Simulation summary

Crystal	Space group	System	Theory	Remark	Harmonic mean of the directional hole effective masses [m0]
B5AlN4P2	R3	+1% biaxial strain in the (0001) plane, other dimensions held	LDA	-	0.935
Pb3CdSeTe3	#8	-	PBEsol	doubtful	0.184